First-principles data

fcc Rh Σ3(111)[1-10] symmetric tilt GB (coherent twin) with Ni solute, substituting for Rh, 1.33 solute atoms per nm²
functional: LDA
remark: the functionals differ on the solute's moment
magnetic moment of the Ni solute: 0.00 μB